At the GFN1-xTB (tight binding) level, Si3GeSn2 (I-4m2) (+3% biaxial strain in the (001) plane, other dimensions held) shows a strain energy per atom of 20.40 meV atom⁻¹ and a direction-averaged in-plane stress σ_ip (positive for tension) of 3.854 GPa.

At the GGA-PBEsol level, PbTe (P63/mmc) (+1.6% uniaxial strain along [11-20]) shows a strain energy per atom of 0.893 meV atom⁻¹ and a σ (uniaxial, tension positive) of 0.470 GPa.